Within HSEsol, Cd3 Hg3 S1 Se5 (No. 156) is found to have a calculated smallest direct gap of 0.344 eV. A sheet of GeS (germanium(II) sulfide) (+1% biaxial strain in its plane) was studied in DFT-PBE, where its lowest optical phonon frequency at Γ (imaginary shown as negative) equals 88.12 1/cm. Within DFT-PBE, Ga2 In1 Sb3 (No. 119) is found to have a bulk modulus of 42 GPa. Heusler MoCo2Ge was studied in DFT (r2SCAN), where its N(E) within ~0.2 eV of E_F equals 0.305 states/eV per atom, its mean Fermi speed equals 2.654 10⁵ m/s, its spin polarisation near the Fermi level equals 96.58 % and its largest atomic spin magnetic moment equals 1.453 μ_B.